Task: estimate the HSE result for oxygen interstitial near the interface between orthorhombic Hf<sub>0.5</sub>Zr<sub>0.5</sub>O<sub>2</sub>(100) and amorphous SiO<sub>2</sub> (distance to interface 1 = 4.4 Å, in a-SiO<sub>2</sub>, CN(Si) = 2 at q = 0, CN(Si) = 2 at q = -2) (remark: one site in one model; the defect moves or rebonds away from this site; not converged with the cell's size; its depth differs with its charge; this method missed its lab check).
Answer: transition level above valence band of orthorhombic Hf0.5Zr0.5O2 (-1/-2) 4.58 eV, transition level below conduction band of orthorhombic Hf0.5Zr0.5O2 (-1/-2) 0.98 eV, transition level above valence band of amorphous SiO2 (-1/-2) 5.18 eV and transition level below conduction band of amorphous SiO2 (-1/-2) 2.30 eV